* damiaoite (PtIn$_2$): r2SCAN meta-GGA imaginary part of the dielectric constant due to interband transitions at 3 eV 12, imaginary part of the dielectric constant due to interband transitions at 5 eV 3.8
* Nb$_2$CoIrGe$_2$ [Pm, no. 6]: r2SCAN with spin–orbit coupling valence-band spin splitting Δ$_v$ 0.00 meV, valence-band spin-splitting coefficient α 0.08 eV Å, spin splitting Δ$_{CB}$ 0.00 meV